compound & space group & case & functional & remark & result \\
\hline
Mg3SeS2 & Immm & interstitial Se & HSE06 hybrid DFT & further charges may be stable & E(+2/0) - E$_{VBM}$ 0.39 eV; E$_{CBM}$ - E(+2/0) 2.83 eV \\
Sr$_2$CuMnO$_3$S (102) & No. 129 & O termination above Mn (out of SrMnO), SrO (out of SrMnO) and Cu & r2SCAN meta-GGA & - & magnetic moment within the atomic spheres of the uppermost Mn atoms 3.25 μ_B \\
α-quartz SiO2 & P3221 & B on Si's site next to F on O's site & PBE0 & B_Si–F_O(-2) has rearranged away from the named sites & E$_b$ (positive = bound) for B$_{Si}$ (q = -1) + F$_{O}$ (q = -1) -> (B$_{Si}$–F$_{O}$) (q = -2) -0.91 eV \\
Cd3ZnS4 & P-43m & Zn vacancy & r²SCAN with HSE06 band edges & further charges may be stable & 0–0 transition energy for electron capture starting from charge state -1 1.17 eV; Franck–Condon shift for electron capture at charge -1 0.60 eV; mean phonon energy ħω for electron capture at q = -1 17 meV; Huang–Rhys factor (lower bound) for electron capture in the -1 charge state 35.3; classical activation energy for non-radiative electron capture by a centre of charge -1 0.14 eV; PL band maximum ħω_max for radiative capture of a CBM electron in charge state -1 0.57 eV \\
YSc4Zn5 & P4/mmm & (001) surface, ending in Zn over Sc and, on the other side, ending in Y over Zn & r2SCAN meta-GGA & - & γ$_{avg}$ 1.52 J m-2; azimuthally averaged mean surface stress (tensile > 0) 1.4 N/m \\
Ba2MgPt & R3m & - & r²SCAN+rVV10 & - & minimum Mg–Pt interatomic distance 2.67 Å; minimum Ba–Pt interatomic distance 3.44 Å; minimum Ba–Mg interatomic distance 3.45 Å \\
AgZn2GaSe4 & I-42m & (001) surface, ending in half a plane of Zn over 2 Se, from the bulk band edges & r2SCAN meta-GGA & - & E$_{vac}$ − E$_{VBM}$ 5.51 eV \\
BiInO$_3$ (010) & No. 62 & a half layer of BiO termination above O & r2SCAN meta-GGA & - & out-of-plane displacement of outer bismuth atoms (positive away from the slab centre) 0.12 Å; out-of-plane displacement of outer oxygen atoms (positive away from the slab centre) -0.17 Å \\
SnMoO$_2$ & No. 12 & - & r²SCAN+rVV10 & - & total magnetic moment per atom 0.00 μB/atom \\
cubic Y2O3 & Ia-3 & Ge on Y's site next to N on O's site & HSE06 hybrid DFT & Ge_Y–N_O(+5) may not be converged; shallow levels aren't counted & upper limit of the stable charge-state range 5 e \\
CaYPd4In2 & P-6m2 & (10-11) surface, ending in Ca over Pd and, on the other side, ending in In over Y & r2SCAN meta-GGA & - & γ$_{avg}$ 1.19 J m-2; azimuthally averaged mean surface stress (tensile > 0) 1.0 N/m \\
NbS$_4$ & No. 15 & Br$_{S}$, at (0.01, 0.15, 0.02), Wyckoff 8f & r²SCAN+rVV10 with HSE06 band edges & further charges may be stable & E(0/-1) - E$_{VBM}$ 0.21 eV; E$_{CBM}$ - E(0/-1) 1.39 eV \\
Rh$_2$CuGe (111) & No. 225 & a half layer of Ge termination above Rh & r2SCAN meta-GGA & - & out-of-plane displacement of outer germanium atoms (positive away from the slab centre) -0.26 Å \\
HfSiO$_4$ & No. 141 & Hf$_{i}$ & HSE06 hybrid DFT & - & E(+4/+3) - E$_{VBM}$ 3.22 eV; E$_{CBM}$ - E(+4/+3) 4.01 eV; E(+3/+2) - E$_{VBM}$ 4.30 eV; E$_{CBM}$ - E(+3/+2) 2.94 eV; E(+2/+1) - E$_{VBM}$ 5.22 eV; E$_{CBM}$ - E(+2/+1) 2.02 eV \\
HfGe$_2$O$_6$ & No. 15 & - & r2SCAN meta-GGA & - & minimum Ge–O interatomic distance 1.73 Å; minimum Hf–O interatomic distance 1.97 Å \\
C6H7BrN2O3Pb & P21/c & (001) surface, ending in H over 2 H (out of H2N), N (out of H2N), C and C & r²SCAN+rVV10 & - & cleavage energy E$_{cl}$ 29.3 meV/Å^2; mean in-plane tensile surface stress 0.1 N/m \\
GeO & No. 29 & - & r²SCAN+rVV10 & - & exfoliation energy per unit area 20.8 meV/Å^2; E$_{exf}$ 62 meV/atom; single-layer ionization energy (IE) 6.15 eV; χ (monolayer) 2.49 eV \\
rock-salt MgSe & Fm-3m & Sc on Mg's site, in the growth that favours it most & r²SCAN with HSE06 band edges & further charges may be stable & formation energy at the VBM for charge state +1 -2.08 eV; formation energy at the VBM for charge state 0 0.07 eV \\
KGdPdO$_3$ (20$\bar{1}$) & No. 12 & O termination above K, from the bulk band edges & r2SCAN meta-GGA & - & E$_{vac}$ − E$_{VBM}$ 4.49 eV \\
Cu2WO4 & P-1 & N on O's site, site 2i at 0.13 0.66 0.6 & r²SCAN with HSE06 band edges & further charges may be stable & E(0/-1) - E$_{VBM}$ 0.52 eV; E$_{CBM}$ - E(0/-1) 1.82 eV \\
CdInPS & No. 160 & O$_{P}$, under the most favorable growth conditions for the defect & r²SCAN+rVV10 with HSE06 band edges & - & formation energy at the VBM for charge state +1 0.52 eV; formation energy at the VBM for charge state 0 1.90 eV; formation energy at the VBM for charge state -1 3.72 eV \\
Mg$_2$InPN$_4$ & No. 31 & V$_{Mg}$ & r²SCAN with HSE06 band edges & - & E(-1/-2) - E$_{VBM}$ 1.74 eV; E$_{CBM}$ - E(-1/-2) 1.47 eV \\
BaPd$_2$Si$_2$ (110) & No. 63 & 2 Si termination above BaPd$_2$ & r2SCAN meta-GGA & - & surface energy per unit area 1.10 J m-2 \\
AgCuCdSiS$_4$ & No. 82 & In$_{Cd}$ & HSE06 hybrid DFT & - & E(+1/0) - E$_{VBM}$ 1.60 eV; E$_{CBM}$ - E(+1/0) 0.52 eV; E(0/-1) - E$_{VBM}$ 1.67 eV; E$_{CBM}$ - E(0/-1) 0.45 eV \\